1. HfW2C2 (space group R-3m): DFT-r2SCAN D(E) averaged from about 0.4 eV below to about 0.4 eV above EF 0.405 states/eV per atom
2. monoclinic WP2, Ir incorporated on the W sublattice (IrW), 1 in every 12 substituted: OFR2 D(E) averaged from about 0.4 eV below to about 0.4 eV above EF 0.295 states/eV per atom
3. MnCo2Al (space group Fm-3m): DFT-r2SCAN D(E) averaged from about 0.4 eV below to about 0.4 eV above EF 0.738 states/eV per atom, near-EF spin polarization 24.80 %, largest local spin magnetic moment μ_spin 2.946 μB
4. SrRhAl4Si2 (space group P4/mmm), Ga incorporated on the Al sublattice (GaAl), 1 in every 16 substituted: optB88-vdW D(E) averaged from about 0.4 eV below to about 0.4 eV above EF 0.248 states/eV per atom
5. Hf4S2Se5Te (space group P3m1), neutral S vacancy (site 1 of 2), 48-atom cell: rVV10 D(E) averaged from about 0.4 eV below to about 0.4 eV above EF 0.279 states/eV per atom
6. infinite-layer CaCuO2, Rh incorporated on the Cu sublattice (RhCu), 1 in every 8 substituted: SOGGA D(E) averaged from about 0.4 eV below to about 0.4 eV above EF 0.310 states/eV per atom, near-EF spin polarization -27.27 %, M_tot per cell 1.866 μB, largest local spin magnetic moment μ_spin 0.890 μB
7. Pu4SbP3 (space group Pm-3m): DFT-PBEsol D(E) averaged from about 0.4 eV below to about 0.4 eV above EF 3.056 states/eV per atom, near-EF spin polarization 96.18 %, modulus of rigidity (Hill average) 48.91 GPa, modulus of elasticity (Hill average) 122.4 GPa, largest local spin magnetic moment μ_spin 4.651 μB, energy of mixing ΔE_mix (reference states: PuSb and PuP, both in space group Fm-3m) 117.7 meV atom⁻¹
8. TiTaNbMo6 (space group Fmm2): DFT-r2SCAN D(E) averaged from about 0.4 eV below to about 0.4 eV above EF 0.684 states/eV per atom
9. Ba4PdAg3 (space group Pmm2), In incorporated on the Pd sublattice (InPd), 1 in every 4 substituted: DFT-PBEsol D(E) averaged from about 0.4 eV below to about 0.4 eV above EF 0.718 states/eV per atom
10. Y6Si2AsTe3 (space group P-1): DFT-r2SCAN D(E) averaged from about 0.4 eV below to about 0.4 eV above EF 0.223 states/eV per atom
11. Ca3Zn (space group Pnma): DFT-HSE06 D(E) averaged from about 0.4 eV below to about 0.4 eV above EF 0.796 states/eV per atom
12. Ti5Ge3 (space group P63/mcm), Mn incorporated on the Ge sublattice (MnGe), 1 in every 12 substituted: DFT-PBEsol D(E) averaged from about 0.4 eV below to about 0.4 eV above EF 0.826 states/eV per atom
13. FePt3 (space group P4/mmm), Na incorporated on the Fe sublattice (NaFe), 1 in every 8 substituted: DFT-r2SCAN D(E) averaged from about 0.4 eV below to about 0.4 eV above EF 0.713 states/eV per atom, near-EF spin polarization -0.51 %, M_tot per cell 5.208 μB, largest local spin magnetic moment μ_spin 3.629 μB
14. NiAgIn4 (space group P4/mmm): DFT-r2SCAN D(E) averaged from about 0.4 eV below to about 0.4 eV above EF 0.390 states/eV per atom
15. Ga2NAs (space group R3m), neutral N vacancy, 28-atom cell: DFT-PBEsol (remark: doubtful) D(E) averaged from about 0.4 eV below to about 0.4 eV above EF 0.171 states/eV per atom
16. HfNbCr4 (space group F-43m), V substituting for Cr, 1 in 16: DFT-r2SCAN D(E) averaged from about 0.4 eV below to about 0.4 eV above EF 0.611 states/eV per atom
17. HfZr3Se4Te4 (space group Cm): r2SCAN+SOC D(E) averaged from about 0.4 eV below to about 0.4 eV above EF 0.192 states/eV per atom
18. ZrNb4VN6 (space group R3), neutral vacant N site (Va_N) (site 1 of 2), periodic cell with 48 atoms: HISS D(E) averaged from about 0.4 eV below to about 0.4 eV above EF 0.227 states/eV per atom
19. SrCa2YPt (space group P2/m), K incorporated on the Sr sublattice (KSr), 1 in every 6 substituted: DFT-PBEsol D(E) averaged from about 0.4 eV below to about 0.4 eV above EF 0.764 states/eV per atom
20. Cu3Si (space group C2/m), In incorporated on the Si sublattice (InSi), 1 in every 8 substituted: DFT-HSE06 D(E) averaged from about 0.4 eV below to about 0.4 eV above EF 0.243 states/eV per atom
21. LaPd4Ga (space group Cmmm): r2SCAN+SOC D(E) averaged from about 0.4 eV below to about 0.4 eV above EF 0.333 states/eV per atom
22. Nb8V (space group I4/mmm), neutral Nb vacancy (8-fold site), 27-atom cell: DFT (LDA) D(E) averaged from about 0.4 eV below to about 0.4 eV above EF 1.365 states/eV per atom
23. Ru2Al3 (space group I4/mmm), Pb incorporated on the Ru sublattice (PbRu), 1 in every 18 substituted: r2SCAN+SOC D(E) averaged from about 0.4 eV below to about 0.4 eV above EF 0.223 states/eV per atom
24. Ag3SnSe3 (space group R-3), Ge incorporated on the Sn sublattice (GeSn), 1 in every 4 substituted: HISS (remark: doubtful: the cells may differ in a second way, such as a distortion that only some of them made, so their differences needn't come from the stated change) D(E) averaged from about 0.4 eV below to about 0.4 eV above EF 0.037 states/eV per atom